DFT (PBEsol) run on L12 NbZn3 (Pm-3m), (111) surface, 4.5 Å film finished: work function Φ = 4.29 eV
DFT (PBE) run on FeSi-type RuSi (P213), (001) surface, 7.0 Å film finished: work function Φ = 4.58 eV
DFT (PBEsol) run on AlCo2Ti(110) (P4/mmm), slab thickness = 6.2 Å finished: work function Φ = 4.68 eV
DFT (PBEsol) run on HfSeTe, nanosheet finished: work function Φ = 4.81 eV
rev-vdW-DF2 run on L12 LaPd3(111), slab thickness = 9.6 Å finished: work function Φ = 3.85 eV
PBE+D3(BJ) run on AlI2Pd4Ru (I4/mmm), nanosheet, 2L finished: work function Φ = 4.72 eV
r2SCAN+rVV10 run on NiSn8Zn(100) (C222), slab thickness = 12.9 Å finished: work function Φ = 4.31 eV
DFT (LDA) run on ZrTaC2 (P4/mmm), (110) surface, 9.2 Å film finished: work function Φ = 3.81 eV